monoclinic hafnium oxide, H–W defect pair (H$_{i}$–W$_{Hf}$), charge +1, spin 1, about C1 symmetry, nucleus: Hf with 7 O at 2.03 to 2.27 Å, 3.45 Å from the atom with the most spin / PBEsol on HSE06 geometries (remark: hardly checked against measurements for such a metal; the isotropic part lacks core polarization) / isotropic hyperfine coupling constant of ¹⁷⁷Hf 7.12 MHz / dipolar ¹⁷⁷Hf hyperfine coupling constant T (A∥ = a$_{iso}$ + 2T) 0.27 MHz